## triclinic GaAl2Zn3Au3Hf3 (space group P-1)
PET-OMat-S (machine-learned potential) results
lowest zone-center optical phonon frequency (negative if imaginary): 29.25 cm-1